Simulation summary

CFN in I4mm by r2SCAN+D3(BJ) -> mean nearest-neighbour (NN) spacing 1.187 Å, mean first-shell distance at the F site 1.248 Å
Zr3NO in R-3, +2.25% shear strain between [1-100] and [0001] by r²SCAN -> mean nearest-neighbour (NN) spacing 2.246 Å, shortest N–X distance (X in the first shell) 2.230 Å, longest N–neighbour distance in the first coordination sphere 2.307 Å
Pb4CdS4Se in R3m, on the lattice of Pb4GeS4Se by HSE06 -> mean nearest-neighbour (NN) spacing 2.917 Å, average Cd-site bond length (6 nearest neighbors) 2.837 Å
Y2NBi in P4/nmm, tetragonal, +2.25% [100]/[001] shear strain by r²SCAN -> mean nearest-neighbour (NN) spacing 2.497 Å, shortest N–X distance (X in the first shell) 2.210 Å, longest N–neighbour distance in the first coordination sphere 2.393 Å
Y8CoAg2 in C2/m, +1.5% uniaxial strain along [001], other dimensions held by r²SCAN -> mean nearest-neighbour (NN) spacing 2.879 Å, shortest Ag–X distance (X in the first shell) 2.886 Å, longest Ag–neighbour distance in the first coordination sphere 3.397 Å
Zr3S4Se2, sheet by PBEsol -> mean nearest-neighbour (NN) spacing 2.568 Å, vertical height h between the lowest and highest atoms 3.244 Å, cell length a 3.667 Å, lattice parameter b 19.05 Å, average Zr-site bond length (6 nearest neighbors) 2.592 Å
HgCdSeTe in Pmm2, orthorhombic, +3% equibiaxial strain in (010), other strain components zero by r²SCAN -> mean nearest-neighbour (NN) spacing 2.774 Å, shortest Hg–X distance (X in the first shell) 2.785 Å, longest Hg–neighbour distance in the first coordination sphere 2.862 Å
CrTe2 in C2/m, spins up-up-down by PBEsol -> mean nearest-neighbour (NN) spacing 2.656 Å